Calculated properties

Calculations on the Nb-Ni-Al compound NbNi2Al8 (Immm, no. 71) with r2SCAN meta-GGA yield a V/N of 15 Å³ per atom. Calculations on the Li-Pt-Al compound Li2PtAl (F-43m, no. 216) with DFT-LDA yield an electronic DOS in a window of about ±0.2 eV centered on the Fermi energy of 0.339 states/eV per atom, a ⟨v_F⟩ of 8.637 10⁵ m/s, a polycrystalline shear modulus in the Voigt-Reuss-Hill approximation of 43.38 GPa, an E_VRH of 113.5 GPa, an elastic modulus C11 of 125.5 GPa and an elastic modulus C12 of 85.56 GPa. With PBEsol0, we obtain for LiMgSeH (R-3m, no. 166) a computed E_gap of 4.2 eV. Calculations on Ti2Pt3S3Se7 (P3m1, no. 156) (at 4 GPa) with rev-vdW-DF2 yield a V/N of 19 Å³ per atom. Calculations on Zn2Ge2As3P (C2) with r2SCAN meta-GGA yield a computed E_gap of 0.9 eV. With GGA-PBEsol, we obtain for AlN (F-43m) (at 3 GPa) an electron effective mass of 0.36 m_e. With Stillinger-Weber (force field), we obtain for ordered Cd0.4Hg0.6Te (R3m, no. 160) a bulk modulus K of 42 GPa. In the lab, Co2P (Pnma) shows a formation enthalpy of -196 kJ/mol (298 K). Calculations on dicobalt phosphide (Fm-3m, no. 225) with HSE06 hybrid DFT yield an enthalpy of formation of -0.2 eV/atom. With HSE06 hybrid DFT, we obtain for Nb2SbO7F (Cmmm, no. 65) (+3% biaxial strain in the (001) plane) a largest F–ligand distance in the first coordination shell of 2.184 Å and a relative change in the (001) interplanar spacing of -0.473 %. Calculations on In7P3As3Sb (Imm2, no. 44) (+2.25% shear strain between [100] and [001]) with HSE06 hybrid DFT yield a computed minimum direct band gap of 0.496 eV. With SevenNet-l3i5 (machine-learned potential), we obtain for Y4PtNi3 (I4/mmm) (remark: without LO-TO splitting) a highest phonon wavenumber at q = 0 (without LO–TO splitting) of 195 cm^-1. With MS0, we obtain for Ta2ZrS2Se4 (P3m1, no. 156) a spectral reflectance at 589 nm of 25.44 %, a refractive index n (λ = 589 nm) of 2.886, an Im(ñ) at 589 nm of 0.618, a refractive index n (λ = 193 nm) of 2.194 and an Im(ñ) at 193 nm of 2.007.